DFT results

antifluorite lithium telluride by DFT (LDA) -> CBM effective mass 0.36 m_e
YScSi2O7 (C2/c), C2 order with 33% unlike pairs by DFT-PBE -> CBM effective mass 2.70 m_e
hexagonal titanium orthosilicate (No. 186) by DFT (r2SCAN) -> CBM effective mass 2.96 m_e
rhombohedral Cs4ZrGeCl12 (No. 166) by DFT (LDA) -> CBM effective mass 1.03 m_e